| Compound | System | Method | Remark | Result |
|---|---|---|---|---|
| amorphous ternary oxide containing indium and gallium in a mole ratio of 2 to 1 | O atom (bonded to 2 In and 1 Ga; 3.44 Å from the defect) at an O vacancy (charge 0; the missing O was bonded to 1 In and 2 Ga; nearest metals In at 1.7 Å, Ga at 1.8 Å, Ga at 2.5 Å, Ga at 3.3 Å and In at 3.4 Å) | r2SCAN | not checked against measurements; a learned potential made the glass; includes a lasting rearrangement of the glass; with the core hole its sign may differ | initial-state O 1s core-level shift (CLS) from the mean O binding energy in the defect-free film -0.37 eV; O 1s BE shift (initial state only, same atom, defective minus pristine) -0.05 eV |
| amorphous Ta₂O₅ film surface with an areal OH density of 4.7/nm² | reaction O-H* + Hf(NMe2)4 → O-Hf(NMe2)3* + HNMe2 (Hf(NMe2)4 = tetrakis(dimethylamido)hafnium) at a full inhibitor layer of acetylacetone (enol) (bound by Hacac + OH* → C5H7O2* + H2O; 3.1 per nm²), 1.27 nm² supercell, gas pressure 10 Pa | transition-state theory on rev-vdW-DF2//r²SCAN+rVV10 | not checked against measurements; from a constrained structure, not a true saddle; one patch of a glass that a learned potential made; the separated products may be too high; the slab has a lower form; with estimated vibrations | log10 of the net rate per site in s⁻¹ at 150 °C, ignoring competing reactions -7.4; log10 of the net rate per site in s⁻¹ at 250 °C, ignoring competing reactions -7.3; log10 of the net rate per site in s⁻¹ at 350 °C, ignoring competing reactions -7.2 |